| Compound | Space group | measured | Theory | Remark | Result |
|---|---|---|---|---|---|
| PbCuEr | P6_3mc | - | r²SCAN | - | CIELAB lightness L* 80; a* value -1; b* 7; C*ab 7 |
| Ga2Te2Se | Cc | - | r2SCAN+rVV10 | - | 11 component of the elastic stiffness tensor in Voigt notation 53.8 GPa; 12 component of the elastic stiffness tensor in Voigt notation 14.1 GPa; 13 component of the elastic stiffness tensor in Voigt notation 17.1 GPa; 22 component of the elastic stiffness tensor in Voigt notation 37.7 GPa; 23 component of the elastic stiffness tensor in Voigt notation 23.6 GPa; 33 component of the elastic stiffness tensor in Voigt notation 89.8 GPa |
| AlGaAu2Ca | P4/nmm | - | r²SCAN | - | ħω_p (intraband, unscreened) 5.38 eV; lowest principal unscreened plasma frequency 3.51 eV; lowest bulk plasmon energy 8.29 eV; plasmonic quality factor −ε1/ε2 at 633 nm 0.69; solar-weighted absorptance of an optically thick sample 30 %; visible light transmittance of a 10 nm film 31 % |
| Al2Zn2Au4Sr3 | P-3m1 | - | r²SCAN | - | wavelength of the dip in R(λ) 530 nm; reflectance at the dip minimum 54 % |
| AlZn5Au6 | C2/m | - | r²SCAN | - | Fermi-level density of states 0.21 per eV per atom |
| InPt2Mg3Ca2 | Cm | - | r²SCAN | - | E_f -0.73 eV/atom |
| AlInZnSe4 | I-4 | - | HSE06 | - | calculated minimum direct band gap 2.35 eV; calculated energy gap including spin-orbit interaction 2.22 eV; calculated lowest direct bandgap including spin-orbit interaction 2.22 eV |
| Ac2PbS4 | I-42d | - | r2SCAN+rVV10 | - | electron effective mass 0.45 m_e |
| AuPd2Ba4 | I-42d | - | r²SCAN | - | volume-normalized absorption cross section of a small nanosphere in water (400–700 nm) 25 μm²/μm³; volume-normalized absorption cross section of a small nanosphere in water (700–1350 nm) 8.3 μm²/μm³ |
| Pd17Ca2 | R-3m | - | r²SCAN | - | ε′(633 nm) -9.9; ε2 at 633 nm 18 |
| C5H6N4OS | C2/c | - | r2SCAN+rVV10 | - | shortest H–O bond length 0.98 angstrom; shortest H–N bond length 1.04 angstrom; shortest C–H bond length 1.08 angstrom; shortest C–N bond length 1.31 angstrom; shortest C–S bond length 1.68 angstrom |
| ordered NaI0.2Br0.8 | I4/mmm | - | r2SCAN+rVV10 shifted to the HSE06 gap | - | static refractive index n(0) 1.73; optical dielectric constant 2.98; refractive index at 589 nm 1.76; birefringence Δn at long wavelengths 0.002; Δn(589 nm) 0.002; reciprocal dispersive power 33 |
| BiMnO(AsO4) | P-1 | - | r2SCAN+U shifted to the HSE06 gap | - | n(589 nm, E nearly ⊥ ac) 2.02; n(589 nm) at 36° from c 2.05; n(589 nm) at 43° from the a axis 2.09 |
| TiTa3 | Fm-3m | - | r²SCAN | - | shortest Ta–Ta bond length 2.85 angstrom; shortest Ti–Ta bond length 2.85 angstrom |
| BiMnMg14 | P-6m2 | - | r²SCAN | metallic, and in good metals electrons carry most of the heat | bulk modulus divided by modulus of rigidity 2.06; longitudinal wave velocity 4.93 km/s; shear-wave speed cs 2.68 km/s; mean sound velocity vm 2.99 km/s; ΘD 315 K; minimum lattice thermal conductivity κ_min 0.72 W/mK |
| Ga2Pd7Ca3 | R-3m | - | r²SCAN | - | ε′(633 nm) -6.8; ε2 at 633 nm 17 |
| YZr2Ni | P4mm | - | r²SCAN | - | E_f -0.13 eV/atom |
| Rh4Mg8Ca | I4/mmm | - | r²SCAN | - | plasma energy 4.32 eV; RMS Fermi velocity 6.04 ×10⁵ m/s; interconnect figure of merit ρλ 17.2 ×10⁻¹⁶ Ω m²; lowest Drude plasma frequency 3.45 eV; maximum Drude plasma frequency 4.70 eV; figure of merit ρλ along the optimal transport axis 14.8 ×10⁻¹⁶ Ω m² |
| K2PdS4C4N4 | P2_1/c | density 2.37 g/cm³ (single crystal, flotation) | r²SCAN | - | convex hull distance ΔE_hull 201 meV per atom; atomization energy per atom 4.67 eV/atom; theoretical density 2.27 g/cm^3 |
| AuCuLaCa | F-43m | - | r²SCAN | - | ε2 at 0.5 eV excluding the intraband (Drude) term 61; ε2 at 0.75 eV excluding the intraband (Drude) term 45; ε2 at 1 eV excluding the intraband (Drude) term 21; ε2 at 1.25 eV excluding the intraband (Drude) term 11; ε2 at 1.5 eV excluding the intraband (Drude) term 10; ε2 at 2 eV excluding the intraband (Drude) term 12 |
| C16H14N2OS | P21 | - | r2SCAN+rVV10 shifted to the HSE06 gap | - | nb(589 nm) 1.78; n(589 nm) nearly ⊥ bc 1.90; n(589 nm) at 7° from c 2.20 |
| Li8TiO6 | P63cm | - | r2SCAN shifted to the HSE06 gap | - | E_onset (direct absorption, α = 1/μm) 6.01 eV; calculated offset of the absorption onset above the band gap 0.05 eV; E_onset (direct absorption, α = 10/μm) 6.18 eV; coefficient of direct absorption for 589 nm light 0.00 per μm; ideal solar cell efficiency for a 0.5 μm thick absorber with direct absorption only 0.0 % |
| Bi2CuSr6 | P-62m | - | r2SCAN+rVV10 | - | 11 component of the elastic stiffness tensor in Voigt notation 48.8 GPa; 12 component of the elastic stiffness tensor in Voigt notation 17.7 GPa; 13 component of the elastic stiffness tensor in Voigt notation 16.5 GPa; 33 component of the elastic stiffness tensor in Voigt notation 45.2 GPa; 44 component of the elastic stiffness tensor in Voigt notation 19.7 GPa |
| Co3F8·2H2O | P-1 | - | r2SCAN+U | - | Curie–Weiss θ -415 K |
| LiMgBr3 | C2/m | - | r2SCAN+rVV10 | - | volume 24.2 Å³ per atom |
| K4BiPu3S8 | R-3m | - | r2SCAN+rVV10 | - | energy separation to the next valence band of the same spin 0.00 eV; energy distance to the opposite-spin VBM 1.42 eV |
| SeF | P1 | - | r2SCAN+rVV10 | - | electron DOS mass mde 1.6 m_e; effective conduction band density of states (300 K) 5e+19 cm^-3; ΔE to next CB 0.41 eV; hole effective mass 2.5 m_e; mh* (DOS) 5.3 m_e; effective density of states in the valence band at 300 K 3.1e+20 cm^-3 |
| Rb2NbBr2Cl4 | I4/mmm | - | r2SCAN+rVV10 | - | spontaneous magnetization 0.044 T |
| EuSiTeO6 | P312 | - | r²SCAN | - | volume 12.7 Å³ per atom |
| ordered NiSb0.5As0.5 | Pbcm | - | HSE06 | - | calculated electronic band gap 0.00 eV |
| IrMgSc | P-62m | - | r²SCAN | - | E_f -0.65 eV/atom |
| Ca3Pd3Au | Cmcm | - | r²SCAN | - | ħω_p (intraband, unscreened) 3.41 eV; lowest principal unscreened plasma frequency 3.27 eV; lowest bulk plasmon energy 9.04 eV; plasmonic quality factor −ε1/ε2 at 633 nm 0.30; solar-weighted absorptance of an optically thick sample 43 %; visible light transmittance of a 10 nm film 39 % |